DFT-r2SCAN gives a single Mo interstitial in silicon-rich amorphous SiN:H with 13% H content (charge 0, mean over cells' lowest sites) (remark: not checked against measurements; the glass is a bond-switching model) a solution energy (against bulk Mo) of 2.04 eV and a solution energy (against a free Mo atom) of -3.58 eV.
LDA on r²SCAN+rVV10 geometries gives a free-standing (-111) film of 6 cation layers cut from monoclinic (P21/c) ZrO2 (2×1 cell, bare) (remark: not checked against measurements) a surface energy (mean of both faces) of 1.29 J/m², an energy relative to the bulk monoclinic (P21/c) phase of 298.6 meV per cation and a magnitude of the difference between its faces' vacuum levels of 0.00 eV.
r²SCAN+rVV10 predicts that the 180° domain wall on (10-10) in R3c LiNbO3 (the X wall, at -1% biaxial strain across the polar axis) has a mean bond length of Li (inside a domain) of 2.111 Å, a mean bond length of Nb (inside a domain) of 2.001 Å, a mean bond length of Li (at the wall) of 2.130 Å, a mean bond length of Nb (at the wall) of 1.989 Å, a mean bond length of Li (at the moving wall's transition state) of 2.115 Å and a mean bond length of Nb (at the moving wall's transition state) of 1.988 Å.
DFT-r2SCAN predicts that GaAs (F-43m) with C on 1.56% of the As sites (3.4×10²⁰ cm⁻³) (periodic array of neutral dopants, at the undoped r2SCAN lattice, no spin-orbit coupling) (remark: not checked against measurements) has a band velocity relative to the undoped band's (corrected for the array's band folding, at the Fermi surface) of 0.98, a spectral weight kept by the unfolded band (at the Fermi surface) of 99 %, a share of the band on C (at the Fermi surface) of 0.9 % and a share of the band on the replaced atom before doping (at the Fermi surface) of 1.1 %.
HSE06 on r²SCAN geometries predicts that a Ga atom (bonded to 4 O at 1.82 to 1.91 Å) in Ga-Zn-O in the amorphous phase (Ga:Zn at. ratio 1:2) (defect-free, quenched sample 2) (remark: such values missed their lab check; a learned potential made the glass) has a quadrupole coupling C_Q of ⁷¹Ga of 23.6 MHz.
PBE0-D3(BJ) gives gaseous SiH3N(C(CH3)(NCH3))(CH3) a shortest Si-H distance of 1.480 Å and a longest Si-H distance of 1.50 Å.
transition-state theory on RPBE//r²SCAN+rVV10 gives the reaction SiHCl3(g) → SiCl3* + H* (dissociative adsorption) at two neighbouring top atoms (bare C and bare C) on 4H-SiC(000-1), otherwise H-terminated (0.98 nm² cell) (remark: r2SCAN+rVV10 missed its lab check on barriers; a barrierless path may exist; a spin crossing wasn't calculated; its electronic state is in doubt) a log10 of the rate of crossing the barrier in s⁻¹ (from the gas at 1 Torr, per free site, 1100 °C) of 1.5, a log10 of the rate of crossing the barrier in s⁻¹ (from the gas at 1 Torr, per free site, 1350 °C) of 1.7 and a log10 of the rate of crossing the barrier in s⁻¹ (from the gas at 1 Torr, per free site, 1600 °C) of 1.9.
HSE06 ΔSCF on r²SCAN+rVV10 geometries predicts that a C atom (in C12H14Hf; bonded to H, 2 C and Hf; one of 8 alike) of the adsorbed product of the step O-H* + O-Hf(MeCp)2(OMe)* → (O)2Hf(MeCp)2* + MeOH (earlier: Hf(MeCp)2Me(OMe) binds at O-H and loses Me as CH4) on am-SiO2 with a surface OH concentration of 4.1 per nm² (coverage 0.69 per nm²) (remark: its lab check passed, but had no case like this; one small patch, and a learned potential made the glass; the surface is metastable, as it has a lower form; the product may have lower forms) has a core-level C 1s binding energy (from the vacuum level of the adsorbate-free surface, calibrated to one measured line) of 290.26 eV.
PBEsol on r²SCAN+rVV10 geometries predicts that an isolated slab with 3 metal-atom layers built from bulk ferroelectric Pca21 Hf0.5Zr0.5O2 in the (111) orientation (polar axis c, Hf and Zr in alternate planes, bare) (remark: not checked against measurements) has an energy of the crystal that it was cut from relative to the bulk monoclinic (P21/c) phase of 55.2 meV per cation and a vacuum level at the polarization's positive face minus that at its negative face of -0.80 eV.
ωB97M-V without VV10//ωB97X-D3(BJ) predicts that gaseous Ti(OH)4 (name: tetrahydroxotitanium) (remark: not checked against measurements) has a mean static electronic polarizability of 8.00 Å³.
binary-encounter-Bethe (BEB) theory on Hartree-Fock orbitals with an ωB97M-V threshold predicts that gaseous FeCl(CO)2 (name: dicarbonylchloroiron) (remark: not checked against measurements; Hartree-Fock's electronic state may differ from DFT's; a ground state's spin is unsure) has a peak total electron-impact ionization cross section of 10.9 Å² and an electron energy at the peak of the ionization cross section of 89 eV.
DFT-r2SCAN gives substitutional Ta in silicon-I (charge -1, 2 unpaired electrons) a displacement of Ta from the lattice site of 0.01 Å.